When a W atom (in C5O5W; bonded to 5 C, and to Si of the surface) of reacted W(CO)6 (split into C5O5W (on Si) and CO (on Si)) on clean Si(100)-p(2×2) with buckled dimers (areal coverage of 0.85 per square nanometer) is calculated with r²SCAN on r²SCAN+rVV10 geometries (remark: other products may be lower), the ground-state QTAIM charge of W is 1.43 e, the final-state Bader charge of W, including the core-hole charge is 1.09 e and the number of electrons gained by the adsorbate on core-hole formation from Bader analysis, which overestimates the charge transfer is 0.40.
We ran CCSD(T)//PBE0-D3(BJ) on the gas-phase reaction SiMe3(NMe2) + NH3 → SiMe2(NH2)(NMe2) + CH4 (remark: not checked against measurements; the barrier from the reactants' complex may be much higher) and found that its one-step activation enthalpy at 298 K relative to the separated reactants is 213.7 kJ mol⁻¹.
When a shorted capacitor of wurtzite Al0.67Sc0.33N (0001) between Ir-ended IrAl(001) electrodes (8 cation planes thick, ordered alloy with zigzag chains of the rarer cation, CsCl-type IrAl strained to fit the film, abrupt single-domain model) is calculated with PBEsol on r²SCAN+rVV10 geometries (remark: the same calculation in HSE06 missed its lab check; the electrode is strained by up to 5.7%), the Φn (P pointing away from the interface) is 1.42 eV, the n-type Schottky barrier with polarisation pointing towards the interface is 1.02 eV, the hole Schottky barrier height with polarization pointing away from the interface is 1.27 eV and the hole SBH at the interface on the head side of the polarization vector is 1.68 eV.
We ran transition-state theory on r²SCAN+rVV10 on the reaction [C5H7O2]* + Mo(NMe2)4 → NMe2* + [C5H7O2]Mo(NMe2)3* (Mo(NMe2)4 = tetrakis(dimethylamido)molybdenum) at a full inhibitor layer of acetylacetone (enol) (bound by Hacac → C5H7O2* + ½ H2; 2.7 per nm²) on clean W(110) (1.48 nm² periodic slab, gas held at 10 Pa) (remark: not checked against measurements; from a constrained structure, not a true saddle; the final products' energy is unknown; with estimated vibrations) and found that its log10 of the net rate per site in s⁻¹ at 150 °C, ignoring competing reactions is -49.5, its log10 of the net rate per site in s⁻¹ at 250 °C, ignoring competing reactions is -41.2 and its log10 of the net rate per site in s⁻¹ at 350 °C, ignoring competing reactions is -35.6.
We ran r²SCAN-D4/SMD//B3LYP-D4 on the joint attack of HF and H3O⁺ in water that cleaves the Ge–O bond of Ge(OH)3-OSi(OH)3 (a molecular model of SiGe oxide) (extra explicit H2O: 3, etchant: 1 mol/L, preassociated, mechanism: associative) (remark: this method missed its lab check) and found that its Gibbs free energy of activation ΔG‡ at 25 °C for the greatest climb from the reactants or any previously reached minimum is 26.1 kJ mol⁻¹ and its base-10 logarithm of the per-bond Eyring rate in s⁻¹ at 25 °C and a pre-associated etchant concentration of 1 mol L⁻¹ is 8.2.
When the point defect Si_Hf in HfSiO4 (hafnium(IV) silicate) [I4_1/amd, #141] (charge +1, spin 1/2, about C1 symmetry, nucleus: O with 1 Si at 1.63 Å and 2 Hf at 2.13 to 2.24 Å, 2.65 Å from the atom with the most spin) is calculated with HSE06 (remark: a lower, rearranged state exists), the oxygen-17 hyperfine interaction tensor eigenvalue closest to zero is 1.73 MHz, the intermediate-magnitude principal value of the ¹⁷O hyperfine tensor is 2.01 MHz, the largest-magnitude principal value of the ¹⁷O hyperfine tensor is -18.6 MHz and the core contribution to the ¹⁷O Fermi contact term is 5.48 MHz.
We ran RPBE on rescaled r²SCAN geometries on H_i migration in Ni2Si (dinickel silicide) [Pnma, #62] (remark: not checked against measurements; reaching this path from the most stable site may cost more) and found that its diffusion barrier along [010] without ZPE correction is 0.33 eV and its migration energy Em along [010] including r2SCAN ZPE is 0.35 eV.
When an excess Ni atom in non-crystalline Si3N4 (q = 0, average of the lowest-energy sites of the cells) is calculated with r²SCAN+rVV10 on r²SCAN geometries (remark: not checked against measurements; a learned potential made the glass; the guest binds to a flaw of the glass in some cells), the formation energy in the Ni-rich limit (bulk Ni reference) is 0.92 eV and the insertion energy relative to an isolated Ni atom is -3.93 eV.
We ran ωB97X-D3(BJ) on gaseous ZrCl3(OAc) (name: (acetato)trichlorozirconium) and found that its shortest centre–ligand Zr–Cl bond distance is 2.322 angstrom, its longest centre–ligand distance r_max(Zr–Cl) is 2.336 angstrom, its shortest centre–ligand Zr–O bond distance is 2.153 angstrom, its longest centre–ligand distance r_max(Zr–O) is 2.209 angstrom, its smallest Cl–Zr–Cl valence angle is 103 deg and its max. bond angle Cl-Zr-Cl is 114 deg.
We ran HSE06 on r²SCAN geometries on an O atom (bonded to 1 In and 3 Zn; 2.98 Å from the defect) at an O vacancy holding two H (charge +2; as one H on metal and a hydroxyl; the missing O was bonded to 3 In and 1 Zn; nearest metals Zn at 1.9 Å, In at 2.2 Å, In at 2.2 Å, In at 2.7 Å and Zn at 3.3 Å) in amorphous oxide of In and Zn in the atomic ratio 1:1 (remark: such values missed their lab check; a learned potential made the glass; the structure isn't a minimum in HSE06) and found that its nuclear quadrupole coupling constant C_Q of ¹⁷O is -1.58 MHz.
We ran PBE0-D3(BJ)/SMD//B3LYP-D4 on the aqueous cleavage of the Si-N bond of Si(NH2)3-NHSi(OH)3 (a cluster model of silicon nitride) by water (helped by H3PO4) (3 further explicit waters, etchant at 1 mol/L, an alternative to the lowest path found, associative path) (remark: this method missed its lab check; ωB97M-V's Si-N barriers are far below those from measured etch rates) and found that its Gibbs free energy of activation ΔG‡ at 25 °C for the greatest climb from the reactants or any previously reached minimum is 48.1 kJ mol⁻¹.
We ran LDA on an antiparallel bilayer of WSi2N4 on MoSi2N4 in AbBcBbA AcCbCcA stacking (stacking sequence read from the bottom up, capital letters denote anions, lattice-matched by strain) (remark: not checked against measurements) and found that its energy relative to AbBcBbA BaAcAaB stacking is 61.18 meV per unit cell, its perpendicular distance between facing atomic planes of neighbouring layers is 3.596 angstrom and its dipole potential step (upper vacuum relative to lower vacuum) is 1.5 mV.